rev-vdW-DF2//r2SCAN+rVV10 run on initially bare m-HfO2(-111) after substitution of 10.7 O/nm² by 2 F per O removed, reaction O(surface) + F2(g) → 2 F(surface) + 1/2 O2(g), simulation cell with a 1.31 nm² cross-section parallel to the surface (remark: not checked against measurements; a rebuilt layer, which a real surface needn't reach) finished: avg. reaction energy, zero to current coverage = -4.44 eV
harmonic transition-state theory on RPBE//rev-vdW-DF2 run on the reaction Pt(MeCp)* → Pt* + (MeCp)* on Si-terminated PtSi(011) (axes b < a < c) (remark: the saddle is mainly another motion than the bond's breaking) finished: 200 °C forward rate constant, log10(k/s⁻¹) = 5.2, 300 °C forward rate constant, log10(k/s⁻¹) = 6.5, 400 °C forward rate constant, log10(k/s⁻¹) = 7.5, log10(k_rev/s⁻¹) at 300 °C, per site at unit coverages = 9.9
HSE06-D3(BJ)//r2SCAN+rVV10 run on methylated amorphous SiO2 with 2.8 × 10¹⁴ Si-CH3/cm² and 1.4 × 10¹⁴ OH/cm² (SiOCH model), RuO4 adsorbed on a full inhibitor layer of (dimethylamino)dimethyl(octyl)silane (bound by SiMe2(nOct)(NMe2) + H* → SiC10H23* + C2H7N; 0.7 per nm²), cell footprint 1.45 nm² (remark: not checked against measurements; one patch of a glass that a learned potential made; the slab may have a lower form) finished: ΔE_ads for the molecularly adsorbed state (negative = stable) = -0.46 eV
DFT (r2SCAN) run on amorphous In-Ga-Zn oxide (In:Ga:Zn = 3:1:2), Ga atom (bonded to 4 O at 1.82 to 1.93 Å), defect-free, quenched sample 2 (remark: such values missed their lab check; a learned potential made the glass) finished: C_Q(⁷¹Ga) = 21.4 MHz, electric-field-gradient (EFG) asymmetry η = 0.41
CCSD(T)//ωB97X-D3(BJ) run on gaseous AlMe2(SH), name: dimethyl(sulfanyl)aluminium (remark: not checked against measurements) finished: vertical ionization potential = 9.88 eV, adiabatic ionisation energy = 9.30 eV, adiabatic electron affinity (AEA) = 0.22 eV, vertical detachment energy of the anion = 1.08 eV
PBEsol (partly with r2SCAN force constants) + T-matrix and Boltzmann transport run on B3 AlP, H(P), q = +2, H relaxed off-site, no electron–phonon scattering, defect density 1e20 cm⁻³ (remark: the same calculation in r2SCAN missed its lab check on dopants that give free carriers; the defect's scattering is probably a little low) finished: lattice thermal conductivity at 300 K with defect scattering from force-constant changes only = 31.7 W/(m·K)
DFT (r2SCAN) run on HfO2 (polar orthorhombic Pca2₁) doped with Cd on 9.38% of the cation sublattice and charge-balanced by vacancies on 4.69% of O sites, stress-free, single Hf29Cd3O61 special quasirandom structure, collective polarization reversal through the Pbcm intermediate with oxygen crossing the cation planes (remark: the same calculation in r2SCAN+rVV10 missed its lab check; includes an atom's hop to another site; real films switch at far lower fields) finished: intrinsic E_c from the steepest slope of the path (forward) = 19.5 MV/cm, intrinsic coercive field from the maximum slope of the switching path, backward = 18.7 MV/cm
LAK on r2SCAN geometries run on amorphous In-Zn-O with In:Zn = 1:3, Zn atom (bonded to 4 O at 1.96 to 2.17 Å), undefected host, quenched structure no. 4 (remark: such values missed their lab check; a learned potential made the glass) finished: C_Q(⁶⁷Zn) = 24.5 MHz
rev-vdW-DF2 run on *Ti(NH3)Cl4 → *Ti(NH3)Cl3 + *Cl on the N/Ti-terminated TiN(100) facet (remark: this method puts whole depositions too far uphill) finished: reaction energy E_rxn, non-interacting separate adsorbates = 0.77 eV
DFT (r2SCAN) run on rutile SnO2 (301)[010] symmetric tilt grain boundary (remark: not checked against measurements) finished: ideal work of separation referenced to relaxed pristine surfaces = 3.06 J m-2, work of separation of the perfect crystal along the grain boundary planes = 3.43 J m-2
ωB97M-V/SMD//B3LYP-D4 run on transformation of HF plus Si(OH)(NHSiH3)3 into SiH3(NH2) plus SiF(OH)(NHSiH3)2 under aqueous conditions, un-ionized molecules at 1 M in pure water, without explicit solvation (remark: checked against only a few measurements; the continuum hydrates HF too weakly) finished: free-energy change ΔG from reactants to products at 25 °C = -74.9 kJ/mol, ΔE_elec of reaction = -65.8 kJ/mol
a collision-limit estimate on ωB97M(2)//PBE0-D3(BJ) run on the gas-phase reaction SeMeI → SeMe + I (remark: not checked against measurements; spin-orbit coupling is treated only roughly) finished: upper-bound log10 k(p→∞) at 200 °C, with k in s⁻¹ = -3.5, upper-bound log10 k(p→∞) at 300 °C, with k in s⁻¹ = -0.2, upper-bound log10 k(p→∞) at 400 °C, with k in s⁻¹ = 2.1